1. AlGa2InO6 (R3): PBE+D3 enthalpy of mixing ΔH_mix from the R3 end members Ga3AlO6 and In3AlO6 23.07 meV per atom